With transition-state theory on rev-vdW-DF2//r²SCAN+rVV10 (no better than guessing on published processes), we obtain for the initial uptake of tricarbonyl(2,3-dimethylbutadiene)ruthenium with no inhibitor on bare Ru(0001) versus amorphous Si₃N₄ with 4.3 NH₂ and 4.3 NH per nm² (partial pressure of the precursor: 10 Pa) (remark: this method missed its lab check on sticking probabilities; first steps on ideal surfaces, not a film's selectivity; one patch of a glass that a learned potential made; the slab has a lower form; this approach missed its lab check on selectivity; uptake on Ru(0001) may be too high) a log10 of the uptake rate ratio of Ru(0001) to Si₃N₄ at 150 °C of 17.5, a log10 of the uptake rate ratio of Ru(0001) to Si₃N₄ at 250 °C of 15.0 and a log10 of the uptake rate ratio of Ru(0001) to Si₃N₄ at 350 °C of 13.3.